Simulation summary

Task: estimate the LDA result for CuH₄WNTe₄ (space group I4̄).
Answer: harmonic mean of the directional hole effective masses 0.658 mₑ